First-principles data

Q: What does PBE+D3 give for rock-salt CsF(110) in #225 (8.5 Å film) (remark: doubtful)?
A: The theoretical band gap is 4.83 eV.
In the lab, bulk CsF (rocksalt, Fm-3m) shows a band gap of 9.9 eV.

Task: estimate the r2SCAN result for Mn₃Ni₆InGa₂ in #164.
Answer: density of states within about 0.4 eV of the Fermi level 0.567 states/eV per atom, spin polarisation near the Fermi level -37.66 % and largest spin moment on one atom 3.746 μB

Task: estimate the r²SCAN+D3(BJ) result for AsPTe₃ in #12.
Answer: electron effective mass 0.13 m_e

Q: What does PBEsol give for PdTeSe in P213?
A: The density of states within about 0.4 eV of the Fermi level is 0.536 states/eV per atom and the energy of mixing from PdSe2 and PdTe2 in the Pa-3 structure is -3.846 meV/atom.

Q: What does PBEsol give for SrCaOsH₆(110) in #216 (5.2 Å film)?
A: The electron affinity is 1.69 eV.

Q: What does PBE0@PBE give for the (100) surface of SiO2 in I41/amd (3.5 Å film)?
A: The ionization potential is 9.88 eV.
When SiO2 (amorphous) is measured, the ionisation energy is 9.4 eV.

Task: estimate the LDA result for W₃Ge₂Si₄(100) in #12 (5.9 Å film).
Answer: surface energy 2.57 J/m2

Task: estimate the PBEsol result for the Oᵢ (q = 0) defect in ilmenite-type NaNbO₃ (40-atom cell, from the pure elements).
Answer: formation energy 0.78 eV